Calculated properties

Ag1 Co2 Nb1 Ni2 in Imm2, #44; LDA; magnetic moment per atom 0.1 Bohr magnetons per atom
(10$\bar{1}$0) Au2 Ba1 Sn1 surface in R$\bar{3}$m, #166, 8.2 Å thick film; PBEsol; DOS within ~0.2 eV of E$_{F}$ 0.376 states/eV per atom
Hf4ZrS5Se5 in P3m1, Te substituting for S (site 2 of 5), 1 in 15; LDA (remark: doubtful: it includes the strain energy of another functional's geometry); energy of substitution 1.6 eV
(0 1 0) Ga2 Ge1 Mg1 O6 surface in C2/c, #15, 10.4 Å thick film; r2SCAN+D3(BJ); specific surface energy 1.4 J m⁻²
Ba1 O7 Si2 Zn2 in Cmcm, #63; DD-r2SCANH; calculated maximum bandgap in the neighbourhood of the Fermi energy 7.225 eV; calculated E$_{gap}$ (HOMO-LUMO) 7.225 eV
Co3 Fe2 Si3 in Amm2, #38; PET-OMat-S (machine-learned potential); Debye characteristic temperature from elastic data 536.5 K
Ag1 Cu2 Mn1 Se4 in I$\bar{4}$2m, #121, Cd-for-Ag substitution (Cd$_\text{Ag}$), on 1 of 4 sublattice sites; PBEsol+DMFT; long-time d-shell moment in the paramagnet (maximum over sites) 3.222 μ_B; largest unscreened (instantaneous) d-shell local moment 3.498 μ_B
BaMgBiH in P4/nmm, (101) surface, 8.4 Å film; HSE06; calculated lowest direct bandgap 1.728 eV
Cu1 Sn2 in Pnma, #62; r2SCAN; DOS within ~0.4 eV of E$_{F}$ 0.377 states/eV per atom
S4 Sc1 Y4 in I4/m, #87; PBEsol; DOS within ~0.2 eV of E$_{F}$ 0.597 states/eV per atom; Hill-averaged shear modulus G$_{H}$ 45.86 GPa; E$_{VRH}$ 117.5 GPa; elastic stiffness constant C$_{11}$ 168.3 GPa; elastic stiffness constant C$_{12}$ 61.10 GPa; elastic stiffness constant C$_{13}$ 31.07 GPa
Ba2 Ir1 O6 in Fm$\bar{3}$m, #225; mBEEF; DOS within ~0.2 eV of E$_{F}$ 0.669 states/eV per atom
MoVPt2Se8 in P2; PBEsol+SOC; DOS within ~0.4 eV of E$_{F}$ 0.401 states/eV per atom; largest atomic spin magnetic moment 0.904 μ_B; largest absolute orbital contribution to an atom's magnetic moment 0.010 μ_B
(1 0 0) Co1 Ni4 Pt2 surface in C2/m, #12, 8.4 Å thick film; HISS; magnetic moment per atom 0.9 Bohr magnetons per atom
V2Ir3Al in P4/mmm, In substituting for Al, 1 in 4; HSE06; energy of substitution 2.7 eV
Sc4Ag2HgAl in C2/m; HSE12; DOS within ~0.4 eV of E$_{F}$ 0.457 states/eV per atom
CaPtSiGe2 in I4mm, (100) surface, 17.4 Å film; HSE06 (remark: doubtful: it includes the strain energy of another functional's geometry); specific surface energy 0.8 J m⁻²
3R-LaCuO$_{2}$, Pt-for-Cu substitution (Pt$_\text{Cu}$), on 1 of 8 sublattice sites; optPBE-vdW; total spin magnetic moment of the cell 1.001 μ_B; largest atomic spin magnetic moment 0.600 μ_B
(1 1 0) Au1 Bi1 Sr1 surface in F$\bar{4}$3m, #216, 10.0 Å thick film; LDA (remark: doubtful: it includes the strain energy of another functional's geometry); specific surface energy 0.9 J m⁻²
Li3 Nb1 O4 in I$\bar{4}$3m, #217, Mo-for-Nb substitution (Mo$_\text{Nb}$), on 1 of 4 sublattice sites; r2SCAN; energy of substitution 3.6 eV
Mg1 Mo3 S4 in P$\bar{1}$, #2, Sb-for-S substitution (Sb$_\text{S}$) (site 3 of 4), on 1 of 16 sublattice sites; HSE06; energy of substitution 2.9 eV
(1 0 0) Mg1 Si1 Te4 Tl2 surface in I$\bar{4}$2m, #121, 12.5 Å thick film; PBEsol; specific surface energy 0.2 J m⁻²
(0 1 0) Ba1 O5 Rh1 Sr2 surface in Immm, #71, 11.9 Å thick film; optPBE-vdW (remark: doubtful: the run may have ended in a false, metastable or unconverged electronic or spin state); magnetic moment per atom 0.0 Bohr magnetons per atom
Ni2 Si2 Yb1 in I4/mmm, #139, neutral Si vacancy (V$_\text{Si}$), vs. pure elements, 25 atoms/cell; r2SCAN; formation energy E$_{f}$ 2.9 eV
Cl2 In2 S5 Sb4 Se3 in P1, #1; PET-OMAD-S (machine-learned potential); bulk elastic modulus 45 GPa